Simulation summary

* bare Si(100), with buckled dimers (p(2×2)), etch step Br2(g) → 2 Br (each on 1 Si) (Br2 breaking its Br-Br bond), 1.18 nm² cell: HSE06-D3(BJ)//r2SCAN+rVV10 (remark: not checked against measurements) relative energy of the product (separated reactants = 0) -4.98 eV
* SiFCH3* → SiCH3* + F* on Ni/Si-terminated NiSi(111): RPBE//rev-vdW-DF2 (remark: not checked against measurements) surface reaction energy ΔE, each adsorbate in its own cell -0.75 eV
* Co(CH2CHCH)* → Co* + CH2CHCH* step on silicon-terminated CoSi2(111): rev-vdW-DF2 (remark: this method puts whole depositions too far uphill) surface reaction energy ΔE, each adsorbate in its own cell 0.04 eV
* Cl loss from SiCl3CH3* to give SiCl2CH3* and Cl* on the Si-terminated (210) facet of TiSi (axis convention b < c < a): rev-vdW-DF2 (remark: not checked against measurements) surface reaction energy ΔE, each adsorbate in its own cell -1.42 eV
* F-transfer step from adsorbed BF3 to the Mo(110) surface, BF3* → BF2* + F*: RPBE//rev-vdW-DF2 (remark: not checked against measurements) surface reaction energy ΔE, each adsorbate in its own cell 0.06 eV
* chlorine-assisted abstraction SiH4* + Cl* → SiH3* + HCl* on Rh(111) precovered with 6.0 Cl per nm², 1.01 nm² cell: RPBE//rev-vdW-DF2 (remark: not checked against measurements; a pose with a barely broken bond is lower; an adsorbed state may be short-lived; it may split as it lands; a bond is so stretched that an adsorbate may be little more than its pieces) surface reaction energy ΔE, each adsorbate in its own cell -0.12 eV
* a-Si3N4 slab terminated by NH2 (4.3 nm⁻²) and NH (4.3 nm⁻²), reaction N-H* + MoCl5 → N-MoCl4* + HCl at a full inhibitor layer of CF3C2H4SH (bound by CF3C2H4SH + NH2* → C3H4SF3* + NH3; 3.4 per nm²), less one molecule per cell,, 1.16 nm² cell: optB88-vdW//r2SCAN+rVV10 (remark: not checked against measurements; its edge-sharing tetrahedra may be unusually reactive; one patch of a glass that a learned potential made; the reference layer relaxed to a lower form; the slab has a lower form) energy of the separated products relative to the separated reactants -0.15 eV
* reaction Cu(acac)* + H* → Cu* + Hacac* on Cu(111), Hacac: acetylacetone (enol), acac: acetylacetonate: RPBE//rev-vdW-DF2 (remark: this method puts whole depositions too far uphill) surface reaction energy ΔE, each adsorbate in its own cell 0.54 eV
* non-crystalline HfO2 with 6.7 surface OH groups per square nanometer, reaction O-H* + BCl3 → O-BCl2* + HCl, 1.19 nm² cell: HSE06-D3(BJ)//r2SCAN+rVV10 (remark: not checked against measurements; one patch of a glass that a learned potential made) energy of the separated products relative to the separated reactants -1.12 eV
* wurtzite CoO(0001) with 5.7 bridging OH per nm² (a model of cobalt's native oxide), reaction O-H* + HfCp(OMe)3 → O-Hf(OMe)3* + CpH (HfCp(OMe)3 = (cyclopentadienyl)trimethoxohafnium), 1.40 nm² cell: r2SCAN+rVV10 (remark: not checked against measurements; other bonds change too) ΔE, separated reactants → adsorbed products -2.14 eV, energy of the separated products relative to the separated reactants -1.65 eV, product desorption energy 0.49 eV
* reaction Ti(N(CH3)2)2(NH2)Cl2* → Ti(N(CH3)2)2Cl2* + NH2* on N/Ti-terminated TiN(100): RPBE//rev-vdW-DF2 (remark: this method puts whole depositions too far uphill) surface reaction energy ΔE, each adsorbate in its own cell 0.32 eV
* dissociation step *CCC → *C2 + *C on the (110) facet of IrAl terminated by both Al and Ir: RPBE//rev-vdW-DF2 (remark: not checked against measurements) surface reaction energy ΔE, each adsorbate in its own cell 0.13 eV